HSE gives monoclinic C₈H₁₄CuN₄O₈ (P2₁/c) a magnitude of the largest Cu magnetic moment within atomic spheres of 0.77 Bohr magnetons.
HSE predicts that rhombohedral Li₂ZnMnCl₆ (R3) has a magnitude of the largest Mn magnetic moment within atomic spheres of 4.48 Bohr magnetons.
HSE predicts that triclinic CaIrBO₅ (P1̄) has a magnitude of the largest Ir magnetic moment within atomic spheres of 0.75 Bohr magnetons and a magnitude of the largest O magnetic moment within atomic spheres of 0.13 Bohr magnetons.
HSE predicts that monoclinic Li₂MgIrO₄ (P2/m) has a magnitude of the largest Ir magnetic moment within atomic spheres of 0.51 Bohr magnetons.
HSE gives monoclinic La₂AlVO₆ (P2₁/c) a magnitude of the largest V magnetic moment within atomic spheres of 1.50 Bohr magnetons.
HSE predicts that rhombohedral cerium scandium borate (CeSc₃(BO₃)₄) (R32) has a magnitude of the largest Ce magnetic moment within atomic spheres of 0.95 Bohr magnetons.
HSE gives rhombohedral La₇ReCl₁₂ (R3̄) a magnitude of the largest La magnetic moment within atomic spheres of 0.10 Bohr magnetons.
HSE predicts that trigonal NaLiNbCl₆ (P3̄1c) has a magnitude of the largest Nb magnetic moment within atomic spheres of 0.64 Bohr magnetons.
HSE predicts that triclinic Na₂FeGeF₆ (P1) has a magnitude of the largest Fe magnetic moment within atomic spheres of 3.46 Bohr magnetons.
HSE gives monoclinic HgFeBrF₄ (C2/m) a magnitude of the largest Fe magnetic moment within atomic spheres of 3.93 Bohr magnetons and a magnitude of the largest F magnetic moment within atomic spheres of 0.16 Bohr magnetons.
HSE predicts that monoclinic RbWCl₆ (C2/c) has a magnitude of the largest W magnetic moment within atomic spheres of 0.60 Bohr magnetons.
HSE gives monoclinic Ag₂HgIrF₈ (P2/m) a magnitude of the largest Ir magnetic moment within atomic spheres of 0.53 Bohr magnetons.
HSE predicts that PdCr2O6 (Pnnm) has a magnitude of the largest Cr magnetic moment within atomic spheres of 1.73 Bohr magnetons.
Measurements on CrPO4 (β, CrVO4 type, Cmcm) find an ordered moment of 2.5 μB (for Cr, neutron diffraction). HSE predicts that triclinic chromium phosphate (CrPO₄) (P1̄) has a magnitude of the largest Cr magnetic moment within atomic spheres of 2.42 Bohr magnetons.
HSE gives BaTi10O20 (P-1) a magnitude of the largest Ti magnetic moment within atomic spheres of 0.57 Bohr magnetons.
HSE gives tetragonal Rb₂NaNiF₆ (I4/mmm) a magnitude of the largest Ni magnetic moment within atomic spheres of 0.84 Bohr magnetons.
HSE predicts that tetragonal Rb₂CoNpO₆ (I4/mmm) has a magnitude of the largest Co magnetic moment within atomic spheres of 1.72 Bohr magnetons.
HSE predicts that triclinic C₁₀H₂₂Cl₂CuN₂O₈S₂ (P1̄) has a magnitude of the largest Cu magnetic moment within atomic spheres of 0.58 Bohr magnetons.
HSE gives tetragonal BaScBi (I4/mmm) a magnitude of the largest Sc magnetic moment within atomic spheres of 0.50 Bohr magnetons.
HSE gives trigonal HgCrAsO₆ (P312) a magnitude of the largest Cr magnetic moment within atomic spheres of 1.01 Bohr magnetons.
HSE gives monoclinic Yb₂RhIrO₆ (C2/m) a magnitude of the largest Yb magnetic moment within atomic spheres of 0.98 Bohr magnetons.
HSE predicts that tetragonal Cd₆FeO₈ (I4/mmm) has a magnitude of the largest Fe magnetic moment within atomic spheres of 3.42 Bohr magnetons and a magnitude of the largest O magnetic moment within atomic spheres of 0.12 Bohr magnetons.
HSE predicts that monoclinic ordered VI₁.₅Br₁.₅ (Pm) has a magnitude of the largest V magnetic moment within atomic spheres of 1.84 Bohr magnetons.
HSE gives cubic TlCu₆O₈Cl (Fm3̄m) a magnitude of the largest Cu magnetic moment within atomic spheres of 0.72 Bohr magnetons.
HSE predicts that tetragonal CrTiMoO₆ (P4₂nm) has a magnitude of the largest Cr magnetic moment within atomic spheres of 2.45 Bohr magnetons and a magnitude of the largest Mo magnetic moment within atomic spheres of 0.57 Bohr magnetons.
HSE predicts that orthorhombic La₂PN₄ (Pnma) has a magnitude of the largest N magnetic moment within atomic spheres of 0.30 Bohr magnetons.
HSE predicts that triclinic MnSb₂H₄F₁₆ (P1̄) has a magnitude of the largest Mn magnetic moment within atomic spheres of 4.28 Bohr magnetons.
HSE predicts that rhombohedral NiSi(BO₃)₂ (R3̄) has a magnitude of the largest Ni magnetic moment within atomic spheres of 1.75 Bohr magnetons.
HSE predicts that orthorhombic BaMnO(BO₃) (Pnma) has a magnitude of the largest Mn magnetic moment within atomic spheres of 3.28 Bohr magnetons.
HSE gives monoclinic TlPaVO₅ (C2/c) a magnitude of the largest V magnetic moment within atomic spheres of 0.71 Bohr magnetons.
HSE gives triclinic SrFe(SeO₄)₂ (P1̄) a magnitude of the largest Fe magnetic moment within atomic spheres of 3.52 Bohr magnetons.
HSE gives trigonal CuMn₂O₆ (P3̄1m) a magnitude of the largest Mn magnetic moment within atomic spheres of 2.61 Bohr magnetons, a magnitude of the largest Cu magnetic moment within atomic spheres of 0.54 Bohr magnetons and a magnitude of the largest O magnetic moment within atomic spheres of 0.12 Bohr magnetons.